Computed values

At the GGA-PBEsol level, InGa2Al2N5 in Cm (+0.8% uniaxial strain along [001]) (remark: doubtful) shows a directionally averaged hole effective mass (harmonic mean) of 0.950 m0. At the r²SCAN level, antifluorite K2O in #225 (remark: doubtful) shows a directionally averaged hole effective mass (harmonic mean) of 4.216 m0. At the r2SCAN+D3(BJ) level, B2NP in P-6m2 (at 3 GPa) shows a directionally averaged hole effective mass (harmonic mean) of 0.109 m0. At the PBEsol+D3 level, In3Al3P4As2 in #8 (+1.6% (010) biaxial strain) shows a directionally averaged hole effective mass (harmonic mean) of 0.232 m0. According to GLLB-SC, BaSrTi2O6 in #107 (remark: doubtful) has a directionally averaged hole effective mass (harmonic mean) of 1.376 m0. At the TASK level, CdZnSSe in #156 shows a directionally averaged hole effective mass (harmonic mean) of 0.489 m0. At the r²SCAN level, Pb2ZrSnO6 in #123 (at p = 4 GPa) (remark: doubtful) shows a directionally averaged hole effective mass (harmonic mean) of 0.519 m0. At the GGA-PBEsol level, Tl3AsSe2S in #8 ([001] axis strained uniaxially by +1.6%) shows a directionally averaged hole effective mass (harmonic mean) of 0.456 m0. According to GGA-PBE, Ga4PAs3 in #38 has a directionally averaged hole effective mass (harmonic mean) of 0.076 m0. At the GFN1-xTB (tight binding) level, GeSi2N4 in #6 ((100)-plane biaxial strain: +1%, cell clamped out of plane) shows a directionally averaged hole effective mass (harmonic mean) of 1.943 m0, a strain-induced change in total energy of 2.861 meV atom⁻¹ and a mean biaxial stress (tension positive) of 3.850 GPa. At the GGA-PBE level, HfSiC2 in #186 shows a directionally averaged hole effective mass (harmonic mean) of 0.424 m0. At the PBE+D3(BJ) level, Mo2Se3Te in Pmn21 shows a directionally averaged hole effective mass (harmonic mean) of 1.035 m0. According to GGA-PBEsol, Al3GaS6 in #146 has a directionally averaged hole effective mass (harmonic mean) of 0.624 m0. According to revPBE, Ga2AlP3 in Cmc21 (+2.4% biaxial strain in the (100) plane, other dimensions held) has a directionally averaged hole effective mass (harmonic mean) of 0.306 m0. At the WC level, rhombohedral Al4C3 in R-3m (+1.5% biaxial strain in the (0001) plane) shows a directionally averaged hole effective mass (harmonic mean) of 0.709 m0. According to PBE+D3(BJ), Sb4S3Se3 in P21/m (-1% biaxial strain in the (001) plane) has a directionally averaged hole effective mass (harmonic mean) of 0.489 m0, a strain-induced change in total energy of 1.397 meV atom⁻¹ and a mean biaxial stress (tension positive) of -0.885 GPa. According to r²SCAN, ScGa2BN4 in #156 has a directionally averaged hole effective mass (harmonic mean) of 0.802 m0. At the PW91 level, Na3Li3CdBr8 in #12 ((100)-plane biaxial strain: +1.5%, cell clamped out of plane) (remark: doubtful) shows a directionally averaged hole effective mass (harmonic mean) of 1.570 m0. According to DFT-LDA, zincblende AlP (+1.6% (001) biaxial strain) has a directionally averaged hole effective mass (harmonic mean) of 0.352 m0. According to GGA-PBE, LaScSi2O7 in C2 (+2.4% biaxial strain in the (010) plane, other dimensions held) has a directionally averaged hole effective mass (harmonic mean) of 2.631 m0, a strain-induced change in total energy of 14.01 meV atom⁻¹ and a mean biaxial stress (tension positive) of 7.144 GPa. According to GGA-PBEsol, SnGeSi2O8 in #44 ((001)-plane biaxial strain: +2%, cell clamped out of plane) has a directionally averaged hole effective mass (harmonic mean) of 1.398 m0, a strain-induced change in total energy of 9.464 meV atom⁻¹ and a mean biaxial stress (tension positive) of 8.181 GPa. At the DFT-LDA level, Mg4GeBr4 in #215 shows a directionally averaged hole effective mass (harmonic mean) of 0.276 m0. At the GGA-PBE level, TiGe2O6 in #5 (remark: doubtful) shows a directionally averaged hole effective mass (harmonic mean) of 4.746 m0. According to GGA-PBE, Al3PAs2 in P3m1 has a directionally averaged hole effective mass (harmonic mean) of 0.291 m0.